Simulation summary

* amorphous InGaZnO_x (In/Ga/Zn molar ratio 1/4/1), O atom (bonded to 2 Ga and 1 Zn; 3.40 Å from the defect) at an O vacancy (charge 0; the missing O was bonded to 1 Ga and 2 Zn; nearest metals Zn at 1.5 Å, Ga at 1.7 Å, Zn at 1.9 Å, Ga at 3.2 Å and In at 3.6 Å): HSE06 on r2SCAN geometries (remark: such values missed their lab check; a learned potential made the glass; includes a lasting rearrangement of the glass) quadrupole coupling C_Q of ¹⁷O 6.06 MHz